Computed values

## trigonal Zr5Te6 [P-3m1], Mo_{Zr} (site 2 of 4), on 1 of 15 sublattice sites
WC results
electronic DOS in a window of about ±0.4 eV centered on the Fermi energy: 0.665 states/eV per atom

## rhombohedral Ti4Ni3 [R-3], Mn_{Ti} (site 1 of 3), on 1 of 16 sublattice sites
DFT-r2SCAN results
electronic DOS in a window of about ±0.4 eV centered on the Fermi energy: 1.094 states/eV per atom

## rhombohedral Sc2PAs [R-3m], neutral Li_{i}, 28 atoms per supercell
TM results
electronic DOS in a window of about ±0.4 eV centered on the Fermi energy: 0.154 states/eV per atom

## tetragonal TiAu8 [I4/mmm]
DFT-r2SCAN results
electronic DOS in a window of about ±0.4 eV centered on the Fermi energy: 0.651 states/eV per atom

## orthorhombic Sr2MgRh4Ge3 [C222], Bi_{Ge} (4-fold site), on 1 of 9 sublattice sites
DFT-HSE06 results
electronic DOS in a window of about ±0.4 eV centered on the Fermi energy: 0.329 states/eV per atom

## tetragonal Ir4CuAl5 [P4/mmm]
DFT-HSE06 results
electronic DOS in a window of about ±0.4 eV centered on the Fermi energy: 0.170 states/eV per atom

## orthorhombic BaSrGe2 [Pmc21], neutral V_{Sr}, 32 atoms per supercell
DFT-r2SCAN results
electronic DOS in a window of about ±0.4 eV centered on the Fermi energy: 0.319 states/eV per atom

## Co3Ni3Cu [P63/m]
DFT (LDA) results
electronic DOS in a window of about ±0.4 eV centered on the Fermi energy: 1.222 states/eV per atom
spin polarisation near the Fermi level: -67.36 %
largest single-site spin moment (m_max): 1.604 μB

## tetragonal La8Ge5As [I-4]
BEEF-vdW results
electronic DOS in a window of about ±0.4 eV centered on the Fermi energy: 0.720 states/eV per atom

## Ni2CuAl [R-3m]
DFT-r2SCAN results
electronic DOS in a window of about ±0.4 eV centered on the Fermi energy: 0.813 states/eV per atom
largest single-site spin moment (m_max): 0.562 μB

## tetragonal TaRuRh2 [P4/mmm], neutral Rh_{Ta}, 32 atoms per supercell
DFT-PBEsol results
electronic DOS in a window of about ±0.4 eV centered on the Fermi energy: 0.856 states/eV per atom

## cubic Nb3Ir [Pm-3n], Sb_{Ir}, with 25% antimony
r2SCAN+SOC results
electronic DOS in a window of about ±0.4 eV centered on the Fermi energy: 0.880 states/eV per atom

## rhombohedral BaCu2Si [R-3m], Ni_{Cu}, on 1 of 16 sublattice sites
DFT-PBEsol results
electronic DOS in a window of about ±0.4 eV centered on the Fermi energy: 0.474 states/eV per atom

## tetragonal HfPd5Al [P4/mmm], neutral Hf_{Al}, 56 atoms per supercell
optB88-vdW results
electronic DOS in a window of about ±0.4 eV centered on the Fermi energy: 0.191 states/eV per atom

## tetragonal Sr5Ge3 [I4/mcm], As_{Ge} (9-fold site), on 1 of 12 sublattice sites
DFT-PBEsol results
remark: doubtful: it relaxed to a cell whose proportions differ from the given one's by over 8%
electronic DOS in a window of about ±0.4 eV centered on the Fermi energy: 0.425 states/eV per atom

## orthorhombic Sr2CaPd3Sb4 [C222], In_{Pd} (8-fold site), on 1 of 9 sublattice sites
DFT-HSE06 results
electronic DOS in a window of about ±0.4 eV centered on the Fermi energy: 0.320 states/eV per atom

## Ti4Cu3Ag3 [Amm2]
DFT-PBEsol results
remark: not the ground state
electronic DOS in a window of about ±0.4 eV centered on the Fermi energy: 0.925 states/eV per atom
spin polarisation near the Fermi level: 3.02 %
largest single-site spin moment (m_max): 0.398 μB

## monoclinic CaMg8Rh4 [C2/m]
DFT-r2SCAN results
electronic DOS in a window of about ±0.4 eV centered on the Fermi energy: 0.489 states/eV per atom

## tetragonal ScZrRh6 [P4/mmm]
r2SCAN+SOC results
electronic DOS in a window of about ±0.4 eV centered on the Fermi energy: 0.863 states/eV per atom

## Hf3ZrCo4 [R-3m]
DFT-r2SCAN results
electronic DOS in a window of about ±0.4 eV centered on the Fermi energy: 0.469 states/eV per atom
spin polarisation near the Fermi level: 63.47 %
largest single-site spin moment (m_max): 1.441 μB

## tetragonal Y2BiO2 [I4/mmm], In_{Bi}, with 11.1% indium
HISS results
remark: doubtful
electronic DOS in a window of about ±0.4 eV centered on the Fermi energy: 0.115 states/eV per atom

## cubic Sc6Si2C [Fm-3m], Hf_{Sc}, on 1 of 24 sublattice sites
DFT-PBEsol results
electronic DOS in a window of about ±0.4 eV centered on the Fermi energy: 0.892 states/eV per atom

## Sc6BiO12 [R-3]
rev-vdW-DF2 results
electronic DOS in a window of about ±0.4 eV centered on the Fermi energy: 0.576 states/eV per atom

## orthorhombic Hf3PdNiSi3 [Amm2], neutral Si_{Pd}, 48 atoms per supercell
TM results
electronic DOS in a window of about ±0.4 eV centered on the Fermi energy: 0.426 states/eV per atom

## ScTiCo2 [P4/mmm]
DFT-r2SCAN results
remark: doubtful
electronic DOS in a window of about ±0.4 eV centered on the Fermi energy: 0.397 states/eV per atom
spin polarisation near the Fermi level: 58.07 %
largest single-site spin moment (m_max): 1.247 μB

## tetragonal ScHf2Pt2 [P4/mbm], neutral V_{Sc}, 30 atoms per supercell
DFT-HSE06 results
electronic DOS in a window of about ±0.4 eV centered on the Fermi energy: 0.596 states/eV per atom

## rhombohedral TiNb3C2N2 [R3m], neutral V_{N} (next to 3 Nb and 3 Ti), 32 atoms per supercell
r2SCAN+SOC results
electronic DOS in a window of about ±0.4 eV centered on the Fermi energy: 0.329 states/eV per atom

## Ba2AgZn3Sb4 [C222], Sn substituting for Sb (site 1 of 3), 1 in 12
v2-sregTM results
electronic DOS in a window of about ±0.4 eV centered on the Fermi energy: 0.243 states/eV per atom

## cubic PtBiS [P213]
DFT (LDA) results
electronic DOS in a window of about ±0.4 eV centered on the Fermi energy: 0.442 states/eV per atom

## cubic Mg7Sc [Fm-3m]
DFT (LDA) results
electronic DOS in a window of about ±0.4 eV centered on the Fermi energy: 0.757 states/eV per atom

## monoclinic Ti2Te5Se [Pm]
SCAN+rVV10 results
electronic DOS in a window of about ±0.4 eV centered on the Fermi energy: 0.312 states/eV per atom

## tetragonal La2Ni4InGa3 [P-4m2], neutral La_{Ga} (4-fold site), 30 atoms per supercell
DFT-r2SCAN results
electronic DOS in a window of about ±0.4 eV centered on the Fermi energy: 0.712 states/eV per atom